## rhombohedral MgAg₃Sn [R3̄m]
r2SCAN+rVV10 results
ΔE_f: -0.05 eV atom⁻¹

## LaLuTe6 [Amm2]
r2SCAN+rVV10 results
ΔE_f: -1.08 eV atom⁻¹

## rhombohedral PtTe [R3̄m]
rev-vdW-DF2 results
ΔE_f: -0.32 eV atom⁻¹

## orthorhombic LaIn₄ [Cmmm]
r2SCAN+rVV10 results
ΔE_f: -0.47 eV atom⁻¹